Simulation summary

## C10H10Cl6IN2P (C2/m)
r2SCAN+D3(BJ) results
volume per atom: 15 A^3/atom